Computed values

Formula & Symmetry & System & Method & Remark & Result \\
\hline
gas-phase formation of Ta(CH3S)(CH3)3Cl and HCl from Ta(CH3)3Cl2 and CH3SH by protonolysis & - & - & CCSD(T)//ωB97X-D3(BJ) & the same calculation in ωB97M-V missed its lab check on transition metals' reaction enthalpies & ΔrH(298 K) 57.1 kJ/mol \\
gaseous Mn(OH)(acac) & - & name: (acetylacetonato)(hydroxo)manganese & binary-encounter-Bethe (BEB) theory on Hartree-Fock orbitals with an ωB97M-V threshold & not checked against measurements & total electron ionization cross section at 10 eV 0.145 Å²; total electron ionization cross section at 12 eV 0.583 Å²; total electron ionization cross section at 15 eV 1.73 Å²; total electron ionization cross section at 20 eV 4.94 Å²; total electron ionization cross section at 30 eV 10.5 Å²; total electron ionization cross section at 50 eV 15.8 Å² \\
gallium on the aluminum site near the interface of Al2O3 on cation-terminated In0.5Ga0.5As(001) & - & 1.6 Å into the amorphous Al2O3 from interface 2, the lower cation-terminated (001) face of In0.5Ga0.5As against Al2O3, at a site bonded to 4 O & HSE06 & one site in one model & net spin moment, q = 0 0.00 μ_B; shortest bond length of the Ga atom, to O, charge state 0 1.836 angstrom; IAO charge on the gallium atom (q = 0) 1.14 e \\
wurtzite AlN & - & Sc–C complex (Sc_Al–C_N), charge 0, spin 1/2, about C3v symmetry, nucleus: Sc with 3 N at 2.04 to 2.05 Å and 1 C at 2.12 Å, part of the defect, 2.12 Å from the atom with the most spin & HSE06 & transition-metal guests' couplings missed their lab check & isotropic component of the ⁴⁵Sc hyperfine interaction 299 MHz; ⁴⁵Sc dipolar hyperfine coupling constant T (A∥ = a_iso + 2T) 32.1 MHz \\
the reaction Al(N(CH3)2)3* + CoCl2* → Al(N(CH3)2)3Cl* + CoCl* on Al/Co-terminated CoAl(110) & - & - & harmonic transition-state theory on RPBE//rev-vdW-DF2 & the program warned about an electronic state; the barrier may be far too high, as the path may not begin at the reactant's lowest pose & log10 of the forward reaction rate per site in s⁻¹ at unit coverages and 200 °C 4.3; log10 of the forward reaction rate per site in s⁻¹ at unit coverages and 300 °C 5.7; log10 of the forward reaction rate per site in s⁻¹ at unit coverages and 400 °C 6.7; log10 of the backward rate constant in site⁻¹ s⁻¹ at 300 °C and unit coverages 8.6 \\
F diffusion into the Ni/Si-terminated NiSi(111) surface & - & lattice parameters ordered b < a < c, most weakly bound atom from the F adlayer of 5.2 atoms nm⁻² (4 per cell), remaining adatoms untouched on the surface, moving from its lowest-energy surface site down to its lowest-energy site at 0–2.15 Å depth & rev-vdW-DF2 + harmonic transition-state theory & not checked against measurements; a whole plane shifted sideways, so it may depend on the slab's size; the saddle leads to a state with another adatom moved & log₁₀(k/s⁻¹) at 200 °C -31.7; log₁₀(k/s⁻¹) at 300 °C -24.0; log₁₀(k/s⁻¹) at 400 °C -18.6 \\
β-Si3N4(0001) with 6.0 Si-H and 6.0 NH per nm² & - & etch step (*N)2(*NH)SiH + HF(g) + H2O(g) → (*N)2SiHF···*NH2 + H2O(g) (HF adding across the Si-N back bond (to *NH), with H2O as the proton's relay), 1.50 nm² cell & r2SCAN+rVV10 & this method missed its lab check on barriers; a lower path may exist & Ea (from the adsorbed state) 1.10 eV; saddle-point energy relative to the separated-reactant asymptote 0.05 eV; reverse barrier from the adsorbed products 0.49 eV \\
amorphous GaZnO_x (Ga/Zn = 1/2) & - & O atom (of a hydroxyl; neighbours Zn at 1.96 Å (which has 4 O), Zn at 2.02 Å (4 O), Zn at 2.27 Å (4 O); H at 0.990 Å; 0.99 Å from the defect) at interstitial H (charge +1; as a hydroxyl; nearest metals Zn at 2.3 Å, Zn at 2.5 Å, Ga at 2.6 Å, Zn at 2.8 Å and Ga at 2.9 Å), broadened by 1 eV, energy scale aligned to the experimental peak of ZnO & LAK with a full core hole on r2SCAN geometries & such values missed their lab check; a learned potential made the glass; includes a lasting rearrangement of the glass & O K-edge absorption onset at a cross section of 0.25 Mb 533.53 eV; E_centroid (O K-edge XAS, 528–548 eV) 539.41 eV; position of the 1st of 2 absorption peaks at the O K edge 536.4 eV; energy of the 2nd of 2 maxima in the oxygen K-edge X-ray absorption spectrum 539.3 eV \\
amorphous In-Ga oxide (In:Ga = 1:1) & - & O atom (bonded to 2 In and 1 Ga; 2.95 Å from the defect) at an O vacancy holding one H (charge +1; as H on metal; the missing O was bonded to 3 Ga; nearest metals Ga at 1.7 Å, Ga at 2.0 Å, Ga at 2.3 Å, Ga at 3.3 Å and In at 3.5 Å) & r2SCAN & such values missed their lab check; a learned potential made the glass & oxygen-17 quadrupolar coupling C_Q 6.63 MHz; η (EFG) 0.17 \\
2H-MoTe2 & P63/mmc & Er at the Mo position (Er_Mo) & HSE06 & not checked against measurements & most positive stable charge 0.00 e \\
Co & P63/mmc & step along [1-210] (that of faces tilted towards (10-10)) on the (10-11) surface, unreconstructed, terrace ending in a close pair of planes, one layer high, from the vicinal (30-32) surface with terraces 12.5 Å wide, lowest-energy edge termination in PBEsol, whose least coordinated atom is Co with 8 neighbours & PBEsol & the same calculation in r2SCAN+rVV10 missed its lab check; depends on the convention for the terraces' area, here their perpendicular projection & step formation energy E_step per unit cell along the step 105 meV; ledge energy per unit length 42.6 meV/Å \\
the reaction Cu(Me-amd)* → Cu* + Me-amd* on Al-terminated θ-CuAl2(001) precovered with 2.2 Me-amd per nm² & - & 1.83 nm² cell, Me-amd: N,N'-dimethylacetamidinate & rev-vdW-DF2 & this method missed its lab check on clean surfaces' barriers; the layer has a lower arrangement that the search missed; the saddle has no imaginary mode on a rigid slab; the surface itself rearranges; the clean surface was searched harder than the layer; the clean surface's cell may differ in width & change in apparent activation energy relative to the clean surface, both measured from the gas phase -0.02 eV \\